Computed values

A C atom (bonded to 1 H at 1.10 Å and 3 Si at 1.86 to 1.87 Å; bonded to the added H; 1.1 Å into the 4H-SiC from the interface) at interstitial H (charge 0; spin moment 1 μB; 0.1 Å into the 4H-SiC from the interface) in a stack of heterostructure of SiO2 on 4H-SiC with (1-100) substrate orientation was studied in PBEsol ΔSCF on HSE06 geometries (remark: atoms' shifts narrowly missed their lab check; one small model of the interface; the mean of any spin-split line), where its core-level C 1s binding-energy shift (relative to the same atom without the defect) equals -0.15 eV.

A C atom (bonded to 2 H, O and C; one of 3 alike) of intact adsorbed (3-aminopropyl)triethoxysilane on hydroxylated monoclinic HfO2(-111) surface (2.3 terminal OH/nm², 2.3 bridging OH/nm²) (adsorption density 0.76 nm⁻²) was studied in PBEsol ΔSCF on r²SCAN+rVV10 geometries (remark: not checked against measurements; partly dissociated, with a bond stretched by over 18%; a bond of the surface opens), where its core-level C 1s binding-energy shift (relative to C bonded to 2 H, O and C in gaseous APTES) equals -0.65 eV.

A C atom (bonded to 3 H and C; one of 2 alike) of intact adsorbed AlMe2(OiPr) on amorphous Al2O3 surface at a coverage of 7.2 F atoms per nm² (adsorption density 0.90 nm⁻²) was studied in HSE06 ΔSCF on r²SCAN+rVV10 geometries (remark: not checked against measurements; one small patch, and a learned potential made the glass; the surface is metastable, as it has a lower form; a bond of the surface opens), where its core-level C 1s binding-energy shift (relative to C bonded to 3 H and C in gaseous AlMe2(OiPr)) equals 0.36 eV.

A C atom (bonded to 3 C) of adsorbed Pt(MeCp)Me3 (with a ligand detached from its metal) on bare AlN(10-10) (coverage 1.08 per nm²) was studied in r²SCAN ΔSCF on r²SCAN+rVV10 geometries (remark: not checked against measurements; partly dissociated, with a bond stretched by over 18%), where its core-level C 1s binding-energy shift (relative to C bonded to 3 C and Pt in gaseous Pt(MeCp)Me3) equals -1.01 eV, its initial-state part of the C 1s shift (relative to C bonded to 3 C and Pt in gaseous Pt(MeCp)Me3) equals 0.22 eV and its final-state (screening) part of the C 1s shift (relative to C bonded to 3 C and Pt in gaseous Pt(MeCp)Me3) equals -1.23 eV.

Within PBEsol ΔSCF on r²SCAN+rVV10 geometries, a C atom (in C2H6N; bonded to 3 H and N; one of 2 alike) of the adsorbed product of the step SiH(NMe2)3 → SiH(NMe2)2* + NMe2* on bare TiN(100) (coverage 0.86 per nm²) (remark: not checked against measurements; the program warned about the relaxation's electronic state; the product may have lower forms; the hole is probably overscreened in this small cell) is found to have a core-level C 1s binding-energy shift (relative to C bonded to 3 H and N in gaseous SiH(NMe2)3, after adding the adsorbate-free surface's work function) of -2.33 eV.

A C atom (in C5HF6O2; bonded to 3 F and C; one of 2 alike) of reacted hexafluoroacetylacetone (enol) (split into C5HF6O2 (on Zn) and H (on O)) on hydroxylated hexagonal (wurtzite) ZnO(10-10) with terminal OH at 3.0, bridging OH at 3.0 and H2O at 3.0 per nm² (adsorption density 0.75 nm⁻²) was studied in r²SCAN ΔSCF on r²SCAN+rVV10 geometries (remark: not checked against measurements; other products may be lower), where its core-level C 1s binding-energy shift (relative to C bonded to 3 F and C in gaseous Hhfac, a mean over 2 such atoms) equals -1.64 eV, its initial-state part of the C 1s shift (relative to C bonded to 3 F and C in gaseous Hhfac, a mean over 2 such atoms) equals -0.53 eV and its final-state (screening) part of the C 1s shift (relative to C bonded to 3 F and C in gaseous Hhfac, a mean over 2 such atoms) equals -1.11 eV.

A C atom (in a molecule with no bond to the surface; bonded to 3 F and C; one of 2 alike) of intact adsorbed hexafluoroacetylacetone (enol) on amorphous SiO2 with 4.1 OH per nm² (coverage 0.69 per nm²) was studied in PBEsol ΔSCF on r²SCAN+rVV10 geometries (remark: not checked against measurements; one small patch, and a learned potential made the glass; the surface is metastable, as it has a lower form), where its core-level C 1s binding-energy shift (relative to C bonded to 3 F and C in gaseous Hhfac, a mean over 2 such atoms) equals -0.57 eV.

Within HSE06 ΔSCF on r²SCAN+rVV10 geometries, a C atom (in C2H6In; bonded to 3 H and In; one of 2 alike) of reacted InMe3 (split into C2H7InO (with OH from the slab, with no bond to the surface) and CH3 (on Si)) on Si(111) with OH chemisorbed on all top-layer Si atoms, one per atom (adsorption density 0.87 nm⁻²) (remark: not checked against measurements; an idealized termination; other products may be lower) is found to have a core-level C 1s binding-energy shift (relative to C bonded to 3 H and In in gaseous InMe3) of -0.34 eV.

A C atom (bonded to 3 H and Al; one of 3 alike) of intact adsorbed AlMe3 on β-Si3N4(0001) with 6.0 F and 6.0 NH per nm² (coverage 0.67 per nm²) was studied in r²SCAN ΔSCF on r²SCAN+rVV10 geometries (remark: not checked against measurements; at best metastable, as a reacted form is lower), where its core-level C 1s binding-energy shift (relative to C bonded to 3 H and Al in gaseous AlMe3) equals -1.31 eV, its initial-state part of the C 1s shift (relative to C bonded to 3 H and Al in gaseous AlMe3) equals -0.44 eV and its final-state (screening) part of the C 1s shift (relative to C bonded to 3 H and Al in gaseous AlMe3) equals -0.87 eV.

A C atom (in C12H31MoN4, which has no bond to the surface; bonded to 3 H and N; C-N 1.48 Å; one of 3 alike) of reacted Mo(NtBu)2(NMe2)2 (turned into C12H31MoN4 (with H from the slab, with no bond to the surface)) on Ru(0001) fully covered with fcc-site H (adsorption density 0.63 nm⁻²) was studied in PBEsol ΔSCF on r²SCAN+rVV10 geometries (remark: not checked against measurements; other products may be lower; a charge-transfer final state, so the main line may lie higher), where its core-level C 1s binding-energy shift (relative to C bonded to 3 H and N in gaseous Mo(NtBu)2(NMe2)2, after adding the adsorbate-free surface's work function) equals 0.70 eV.

A C atom (bonded to 2 H, C and Si) of intact adsorbed Si(nPr)Cl3 on hydroxylated (001) surface of anatase TiO2 with 4.7 terminal OH groups per nm² (adsorption density 0.78 nm⁻²) was studied in PBEsol ΔSCF on r²SCAN+rVV10 geometries (remark: not checked against measurements; the real surface's full reconstruction is left out), where its core-level C 1s binding-energy shift (relative to C bonded to 2 H, C and Si in gaseous Si(nPr)Cl3) equals -1.19 eV.

Within r²SCAN ΔSCF on r²SCAN+rVV10 geometries, a C atom (bonded to H, 2 C and Ru; one of 4 alike) of intact adsorbed tricarbonyl(1,3-cyclohexadiene)ruthenium on clean (110) surface of molybdenum (adsorption density 0.89 nm⁻²) (remark: not checked against measurements; a charge-transfer final state, so the main line may lie higher) is found to have a core-level C 1s binding-energy shift (relative to C bonded to H, 2 C and Ru in gaseous Ru(chd)(CO)3, a mean over 4 such atoms, after adding the adsorbate-free surface's work function) of -1.87 eV and a final-state (screening) part of the C 1s shift (relative to C bonded to H, 2 C and Ru in gaseous Ru(chd)(CO)3, a mean over 4 such atoms, after adding the adsorbate-free surface's work function) of -2.25 eV.

Within r²SCAN ΔSCF on r²SCAN+rVV10 geometries, a C atom (in C6H17HfN2O; bonded to 3 H and N; one of 2 alike) of the adsorbed product of the step O-Hf(NEtMe)3* + H2O → O-Hf(NEtMe)2(OH)* + HNEtMe (earlier: Hf(NEtMe)4 binds at O-H and loses NEtMe as HNEtMe) on hydroxylated (-111) surface of monoclinic ZrO2 with 4.5 bridging OH groups per nm² (adsorption density 0.75 nm⁻²) (remark: not checked against measurements; the product may have lower forms) is found to have a core-level C 1s binding-energy shift (relative to C bonded to 3 H and N in gaseous Hf(NEtMe)4, a mean over 4 such atoms) of -0.39 eV, an initial-state part of the C 1s shift (relative to C bonded to 3 H and N in gaseous Hf(NEtMe)4, a mean over 4 such atoms) of 0.25 eV and a final-state (screening) part of the C 1s shift (relative to C bonded to 3 H and N in gaseous Hf(NEtMe)4, a mean over 4 such atoms) of -0.64 eV.

A Ti–O defect pair (Ti(Si)–O(C)) in 4H-CSi (4H polytype, charge +2, on the C site with 4 Si at 1.88 to 1.90 Å and the Si site with 4 C at 1.88 to 1.89 Å, atom: C with 3 Si at 1.87 to 1.88 Å and 1 Ti at 1.97 Å, 2.0 Å from the defect) was studied in HSE06 ΔSCF on r²SCAN geometries (remark: such values missed their lab check), where its core-level C 1s binding-energy shift (relative to the same site in the perfect crystal) equals 0.47 eV and its core-level C 1s binding-energy shift (relative to the mean over C's sites in the perfect crystal) equals 0.45 eV.

A C atom (in C5H5; bonded to H and 2 C, and to Ti of the surface; one of 5 alike) of reacted HfCp(NMe2)3 (split into C6H18HfN3 (on Si and Ti) and C5H5 (on Ti)) on clean C54-TiSi2(001) (adsorption density 0.64 nm⁻²) was studied in PBEsol ΔSCF on r²SCAN+rVV10 geometries (remark: not checked against measurements; the thin slab distorts; the surface is metastable, as it has a lower form; other products may be lower), where its core-level C 1s binding-energy shift (relative to C bonded to H, 2 C and Hf in gaseous HfCp(NMe2)3, after adding the adsorbate-free surface's work function) equals -1.62 eV.